Computed values

Compound & Symmetry & System & Method & Remark & Result \\
\hline
MoCoSi & P-62m & on the lattice of TiCoSi & GGA-PBEsol & doubtful: the average over energy may be far from the value at the Fermi level itself, and can even change the other way & density of states within about 0.2 eV of the Fermi energy 1.212 states/eV per atom \\
Ni2B & P-62m & - & r²SCAN & - & density of states within about 0.2 eV of the Fermi energy 0.627 states/eV per atom \\
rhombohedral intermetallic V2WTa2 & R-3m & - & OFR2 & - & density of states within about 0.2 eV of the Fermi energy 1.331 states/eV per atom \\
orthorhombic intermetallic Mo2Pd5Ir & Amm2 & strained +3.38% in shear between [100] and [001] & HSE & - & density of states within about 0.2 eV of the Fermi energy 0.486 states/eV per atom; energy difference ΔE with respect to the unstrained lattice 4.235 meV/atom; shear stress σ_s 2.752 GPa \\
orthorhombic intermetallic Mg3Au2Cu & Cmmm & - & HSEsol & - & density of states within about 0.2 eV of the Fermi energy 0.252 states/eV per atom \\
rhombohedral cobalt silver oxide Co3Ag3O4 & R-3m & - & r²SCAN & not the ground state & density of states within about 0.2 eV of the Fermi energy 0.363 states/eV per atom; spin polarisation near the Fermi level -99.86 %; maximum site-projected spin moment 2.220 μ_B \\
Hf2Zr2As & P-3m1 & - & WC & - & density of states within about 0.2 eV of the Fermi energy 0.901 states/eV per atom \\
rhombohedral bismuth scandium aluminum nitride Bi2Sc2AlN5 & R3m & - & BEEF-vdW & - & density of states within about 0.2 eV of the Fermi energy 0.160 states/eV per atom \\
Cu2GeSTe2 & Imm2 & +3% uniaxial strain along [001] & r2SCAN+D3(BJ)-ATM+SOC & - & density of states within about 0.2 eV of the Fermi energy 0.230 states/eV per atom; energy difference ΔE with respect to the unstrained lattice 2.352 meV/atom; σ_uniaxial (tensile > 0) 1.087 GPa \\
rhombohedral calcium yttrium selenide CaYSe2 & R-3m & - & HSE & - & density of states within about 0.2 eV of the Fermi energy 0.320 states/eV per atom; mean Fermi velocity ⟨v_F⟩ 7.164 10⁵ m/s \\
hexagonal tantalum nickel silicide TaNiSi & P-62m & fixed ZrNiSi cell & r2SCAN+rVV10+SOC & - & density of states within about 0.2 eV of the Fermi energy 0.809 states/eV per atom \\
tetragonal zirconium nickel silicide ZrNi2Si2 & I4/mmm & - & GAM & - & density of states within about 0.2 eV of the Fermi energy 0.608 states/eV per atom \\